First-principles data

According to r²SCAN+rVV10 shifted to the HSE06 gap, Br7Cs2RbSr2 (#139) has a refractive index at long wavelengths of 1.65, an electronic permittivity of 2.72, a refractive index at 589 nm of 1.68, a birefringence at long wavelengths of 0.007, a birefringence at 589 nm of 0.008 and a Abbe number of 35.
At the hybrid DFT (HSE06) level, FeKO8Pd3 (#8) shows a computed least direct gap of 2.01 eV.
At the DFT (r2SCAN) level, MgZrRh4Zn2 (P4/mmm) shows a nearest neighbours (Mg–Rh) of 2.65 Å, a nearest neighbours (Rh–Zn) of 2.65 Å and a nearest neighbours (Zr–Rh) of 2.69 Å.
At the DFT (r2SCAN) level, Au3Ca2Zn (#25) shows a field gradient Vzz (Zn) of 8.93 ×10²¹ V/m², a field gradient's asymmetry (Zn) of 0.08, a quadrupole coupling size (Zn) of 26.4 MHz and a highest NQR line (Zn) of 7.89 MHz.
At the DFT (r2SCAN) level, AsAu2Pd8 (#123) shows a volume of 15.8 Å³/atom.
At the DFT (r2SCAN) level, NTi (#194) shows a reflectance (450 nm) of 38 %, a reflectance (550 nm) of 61 %, a reflectance (633 nm) of 63 % and a reflectance (650 nm) of 62 %.
According to DFT (r2SCAN), CaLaMg14 (#187) has a nearest neighbours (Mg–Mg) of 3.19 Å, a nearest neighbours (Ca–Mg) of 3.27 Å and a nearest neighbours (La–Mg) of 3.29 Å.
According to r²SCAN+rVV10, ordered Rb0.5K0.5InTe2 (#97) has a nearest neighbours (In–Te) of 2.83 Å and a nearest neighbours (Rb–K) of 3.68 Å.